First-principles data

HSE06 run on tetragonal YIr2P2 (P4/nmm) (remark: doubtful: it includes the strain energy of another functional's geometry) finished: E_f = -1.20 eV per atom
r2SCAN run on Ta3W4 (I4/mmm) finished: E_f = -0.11 eV per atom
HSE06 run on Pb2MgSn3S6 (C2/m) (remark: doubtful: it includes the strain energy of another functional's geometry) finished: E_f = -0.57 eV per atom
PET-OMat-S (machine-learned potential) run on tetragonal K2Sc2Bi2S (I4/mmm) (remark: doubtful: it includes the strain energy of another functional's geometry) finished: E_f = -0.95 eV per atom
HSE06 run on trigonal V2MoO6 (P-31m) finished: E_f = -2.30 eV per atom
MACE-MPA-0 (machine-learned potential) run on monoclinic SrCa4O5 (C2/m) finished: E_f = -3.03 eV per atom
RPA@r²SCAN run on orthorhombic RhNiAgIr3 (Amm2) finished: E_f = 0.38 eV per atom
MACE-MPA-0 (machine-learned potential) run on tetragonal Lu2NBi (P4/nmm) finished: E_f = -1.30 eV per atom
SevenNet-l3i5+D3(BJ) (machine-learned potential) run on monoclinic C3H3BrN2S3 (P21/m) (remark: doubtful: it relaxed to a cell whose proportions differ from the given one's by over 8%) finished: E_f = 0.06 eV per atom
MACE-MPA-0 (machine-learned potential) run on monoclinic SnSi3O8 (C2) finished: E_f = -2.60 eV per atom
MACE-MPA-0 (machine-learned potential) run on hexagonal MgAu5 (P-62m) finished: E_f = -0.26 eV per atom
HSE06 run on Ir2Si (P-62m) (remark: doubtful: it includes the strain energy of another functional's geometry) finished: E_f = -0.45 eV per atom
RPA@PBEsol run on cubic RuNiPtGa (F-43m) (remark: doubtful: it includes the strain energy of another functional's geometry) finished: E_f = -0.08 eV per atom
LDA run on Pb2GeO4 (I4/mmm) finished: E_f = -1.55 eV per atom
r²SCAN+SOC run on NbTi3P2 (I4mm) finished: E_f = -1.07 eV per atom
r²SCAN+D3(BJ) run on monoclinic Sc2SSeTe (Pm) finished: E_f = -1.83 eV per atom
RPA@r²SCAN run on Rb2PbBr4 (C2/m) finished: E_f = -1.67 eV per atom
RPA@r²SCAN run on tetragonal Pt2P (P4/mmm) finished: E_f = -0.13 eV per atom
MACE-MPA-0 (machine-learned potential) run on tetragonal NaLaHf2O6 (P4/mmm) finished: E_f = -3.42 eV per atom
PBEsol run on LaCoSi2 (Cmcm) finished: E_f = -0.78 eV per atom
HSE06 run on cubic Ca2AlTaO6 (Fm-3m) finished: E_f = -3.17 eV per atom
r2SCAN run on tetragonal Au2InGaS4 (I-42m) finished: E_f = -0.41 eV per atom
HSE06 run on rhombohedral CdAl2O4 (R3m) finished: E_f = -2.49 eV per atom; vs experimental value: CdAl2O4 (cubic): formation enthalpy = -1916.9 kJ/mol (298 K)
HSE06 run on tetragonal WCo8 (I4/mmm) finished: E_f = 0.00 eV per atom
r2SCAN run on tetragonal La2Ni4GaAl3 (P-4m2) finished: E_f = -0.52 eV per atom
SevenNet-0+D3(BJ) (machine-learned potential) run on orthorhombic MgSnZn2O4 (Imm2) finished: E_f = -1.45 eV per atom
SevenNet-l3i5 (machine-learned potential) run on orthorhombic Ti2Pd3NiGe3 (Amm2) finished: E_f = -0.55 eV per atom
rVV10 run on triclinic C10H12N2O8S2 (P-1) finished: E_f = -0.47 eV per atom
SevenNet-0 (machine-learned potential) run on tetragonal Ti5Fe4Ni (P4/mmm) finished: E_f = -0.48 eV per atom
PET-MAD-S 1.6+D3(BJ) (machine-learned potential) run on monoclinic Hg4Se3S (Cm) finished: E_f = -0.25 eV per atom
PBEsol run on hexagonal Zr2Pt2GaAl (P-6m2) finished: E_f = -0.97 eV per atom
PET-MAD-S 1.6+D3(BJ) (machine-learned potential) run on trigonal Sc2H2ClBr3 (P3m1) finished: E_f = -1.76 eV per atom